monoclinic C3 Nb4 Ta2 (C2/m) | DFT (LDA) (remark: without LO-TO splitting) | top zone-centre optical mode: 659 1/cm
lutetium tritelluride (LuTe₃), sheet | DFT-PBE | work function: 4.7 eV